Pd5Se in C2/m, (100) surface, 15.4 Å film / r2SCAN / mean density of states in a window of roughly ±0.2 eV centred on E<sub>F</sub>: 0.879 states/eV per atom
Zr3In, (0001) film, about 10 Å thick, with Sn for the outermost In / PBEsol / mean density of states in a window of roughly ±0.2 eV centred on E<sub>F</sub>: 1.287 states/eV per atom